DFT results

## LaCuS2 (space group Pnma)
DFT (r2SCAN) results
quadrupole coupling size (Cu): 15.4 MHz
highest NQR line (Cu): 7.68 MHz

## orthorhombic La2Ni2In (space group No. 65)
DFT (r2SCAN) results
quadrupole coupling size (Ni): 24.9 MHz
highest NQR line (Ni): 12.9 MHz
field gradient Vzz (In): -9.16 ×10²¹ V/m²
field gradient's asymmetry (In): 0.43
quadrupole coupling size (In): 171 MHz
highest NQR line (In): 28.1 MHz

## tetragonal BaMg2RhZn (space group No. 123)
DFT (r2SCAN) results
quadrupole coupling size (Zn): 33.6 MHz
highest NQR line (Zn): 10.1 MHz

## tetragonal ScCoRh2B (space group No. 123)
DFT (r2SCAN) results
quadrupole coupling size (B): 0.057 MHz
highest NQR line (B): 0.028 MHz

## RbBa2V2F11 (space group I4/mmm)
r2SCAN+U results
quadrupole coupling size (Ba): 13.7 MHz
highest NQR line (Ba): 6.87 MHz
field gradient Vzz (V): -10.1 ×10²¹ V/m²
field gradient's asymmetry (V): 0.00
quadrupole coupling size (V): 12.7 MHz
highest NQR line (V): 2.71 MHz

## monoclinic Ti3Ta2NbC6 (space group No. 12)
DFT (r2SCAN) results
quadrupole coupling size (Nb): 5.97 MHz
highest NQR line (Nb): 0.989 MHz

## hexagonal Zr4ZnGeC2 (space group No. 187)
DFT (r2SCAN) results
quadrupole coupling size (Ge): 107 MHz
highest NQR line (Ge): 17.8 MHz
field gradient Vzz (C): 0.09 ×10²¹ V/m²
field gradient's asymmetry (C): 0.00

## monoclinic C10H12N2O6SZn (space group No. 15)
r2SCAN+rVV10 results
quadrupole coupling size (Zn): 23.4 MHz
highest NQR line (Zn): 6.94 MHz
field gradient Vzz (S): -0.93 ×10²¹ V/m²
field gradient's asymmetry (S): 0.65
quadrupole coupling size (S): 1.56 MHz
highest NQR line (S): 0.832 MHz

## monoclinic MgSc3Hf2N6 (space group No. 12)
DFT (r2SCAN) results
quadrupole coupling size (Hf): 247 MHz
highest NQR line (Hf): 51.5 MHz

## orthorhombic NaLa2CuS4 (space group No. 63)
r2SCAN+rVV10 results
quadrupole coupling size (La): 7.46 MHz
highest NQR line (La): 1.48 MHz
field gradient Vzz (Cu): 1.05 ×10²¹ V/m²
field gradient's asymmetry (Cu): 0.70
quadrupole coupling size (Cu): 5.56 MHz
highest NQR line (Cu): 3.00 MHz

## tetragonal Sc2CrFe5B2 (space group No. 90)
DFT (r2SCAN) results
quadrupole coupling size (Cr): 11.9 MHz
highest NQR line (Cr): 5.93 MHz
field gradient Vzz (B): 0.15 ×10²¹ V/m²
field gradient's asymmetry (B): 0.59
quadrupole coupling size (B): 0.148 MHz
highest NQR line (B): 0.078 MHz

## tetragonal Sr2BeSi2O7 (space group No. 113)
DFT (r2SCAN) results
quadrupole coupling size (Be): 0.308 MHz
highest NQR line (Be): 0.154 MHz
field gradient Vzz (Si): 3.51 ×10²¹ V/m²
field gradient's asymmetry (Si): 0.48

## orthorhombic BaCaCuSi3 (space group No. 69)
DFT (r2SCAN) results
quadrupole coupling size (Ca): 0.477 MHz
highest NQR line (Ca): 0.102 MHz
field gradient Vzz (Cu): 6.39 ×10²¹ V/m²
field gradient's asymmetry (Cu): 0.16
quadrupole coupling size (Cu): 34.0 MHz
highest NQR line (Cu): 17.1 MHz

## orthorhombic Sr2GaSbTe5 (space group No. 36)
r2SCAN+rVV10 results
quadrupole coupling size (Sb): 84.0 MHz
highest NQR line (Sb): 25.1 MHz

## orthorhombic TiNiAu2 (space group No. 59)
DFT (r2SCAN) results
quadrupole coupling size (Ni): 13.5 MHz
highest NQR line (Ni): 7.03 MHz

## rhombohedral Cs3Sc2Cl9 (space group No. 167)
r2SCAN+rVV10 results
quadrupole coupling size (Sc): 5.62 MHz
highest NQR line (Sc): 1.20 MHz